chalcopyrite CdSiAs$_2$, [001] axis strained uniaxially by +2%
functional: HSE06
volume: 24 Å³/atom